First-principles data

(100) NbSiC2 surface (Pmn21, #31), t_film = 4.8 Å by PBEsol → work function Φ 4.42 eV
VNi3, (10-10)-cut slab, thickness: approx. 8 Å by HSE06 → work function Φ 4.83 eV
(101) CoNi5 surface (P4/mmm, #123), t_film = 7.1 Å by HSE06 (remark: doubtful: the cells may be in different spin or electronic states, so their differences needn't come from the stated change) → work function Φ 4.18 eV
(100) SrAuP surface (I-4m2, #119), t_film = 8.6 Å by LDA → work function Φ 3.41 eV
(0001) La2Pd6B surface (P-3m1, #164), t_film = 5.3 Å by r2SCAN (remark: doubtful) → work function Φ 3.49 eV
(100) HfCuSiAs surface (P4/nmm, #129), t_film = 5.4 Å by PBEsol → work function Φ 4.70 eV
(110) HfZr2TiN4 surface (P4mm, #99), t_film = 9.0 Å by HSE06 → work function Φ 1.90 eV
(10-10) IrCu3 surface (P63/mmc, #194), t_film = 9.0 Å by r2SCAN → work function Φ 4.88 eV
Nb4V2C3 (P31m), (10-10) surface, 9.1 Å film by r2SCAN → work function Φ 3.36 eV
Ba6Sr8Ni (R-3), (0001) surface, 13.9 Å film by PBEsol → work function Φ 2.52 eV
(100) Hf4ZrC2N3 surface (C2/m, #12), t_film = 18.6 Å by HSE12 → work function Φ 3.82 eV
Ta5W4Ru, (110) film, about 9 Å thick, with Ni for the outermost Ru by HSEsol → work function Φ 4.93 eV
(100) MgSnP surface (P4/nmm, #129), t_film = 4.4 Å by LDA (remark: doubtful) → work function Φ 4.31 eV
(100) Sc2Ru3Al surface (Cmmm, #65), t_film = 6.5 Å by rev-vdW-DF2 → work function Φ 4.57 eV
(010) Ti2NiAs surface (P21/m, #11), t_film = 5.4 Å by HSE06 → work function Φ 3.65 eV
(110) Ti2MoAu surface (P4/mmm, #123), t_film = 11.3 Å by r2SCAN → work function Φ 4.32 eV
Nb5CrMn4 (P4/mmm), (110) surface, 8.6 Å film by AM05 → work function Φ 4.17 eV
(101) Nb4GaGe surface (P4/mcc, #124), t_film = 4.0 Å by r2SCAN → work function Φ 4.28 eV
(010) Rh5Sn surface (Cmmm, #65), t_film = 17.4 Å by r2SCAN+SOC → work function Φ 4.85 eV
NiBiSe (P213), (001) surface, 12.3 Å film by HSE06 → work function Φ 4.57 eV
HfTi2VSe8, point defect P_Se (next to 1 Hf and 2 Ti) in a sheet, substituted fraction x = 1/16 by PBEsol → work function Φ 5.43 eV
TiPtAu, (001) film, about 8 Å thick (on the ordered crystal's own axes), with Zn for the outermost Au by HSE06 (remark: doubtful) → work function Φ 4.41 eV
(10-10) Pd2AuTe6 surface (P-31m, #162), t_film = 12.3 Å by PBEsol → work function Φ 4.88 eV
(110) Y3RhPd2InSn2 surface (Amm2, #38), t_film = 7.1 Å by vdW-DF3-opt2 → work function Φ 3.71 eV